Calculated properties

| Crystal | Symmetry | System | experiment | Theory | Result |
|---|---|---|---|---|---|
| PdTa | No. 129 | under biaxial strain of +1.5% in the (001) plane | - | r2SCAN+rVV10 | mean density of states in a window of roughly ±0.2 eV centred on E_F 0.495 states/eV per atom; mean magnitude of the group velocity on the Fermi surface 4.779 10⁵ m/s; ΔE vs. the undeformed cell 6.919 meV/atom; average of the two in-plane principal stresses (tension taken as positive) 4.627 GPa |
| ordered Sn0.25Si0.75 | No. 164 | at 6 gigapascals | - | SCAN0 | calculated VBM–CBM gap 1.1 eV |
| Nb2TaSi2 | No. 127 | - | - | r2SCAN+D3(BJ)-ATM | mean atomic volume 16 Å³/atom |
| L12-ordered Pt3Co | - | under biaxial strain of -3% in the (001) plane | unstrained Pt3Co (L1_2 ordered, Pm-3m): ordered moment 1.64 μB (for Co, bulk, chemically ordered, polarized neutron scattering) | HSE06 | mean density of states in a window of roughly ±0.2 eV centred on E_F 0.465 states/eV per atom; spin polarization near E_F 1.23 %; largest single-site spin moment (m_max) 2.475 Bohr magnetons; ΔE vs. the undeformed cell 26.04 meV/atom; average of the two in-plane principal stresses (tension taken as positive) -10.67 GPa |